Computed values

formula & symmetry & case & theory & valence band maximum below the vacuum level [eV] & measured \\
\hline
zinc-blende gallium monoarsenide(110) slab & No. 216 & 22.4 Å thick & LDA & 5.08 & ionisation energy 5.5 eV (zinc blende, single crystal, (110) face, cleaved in UHV) \\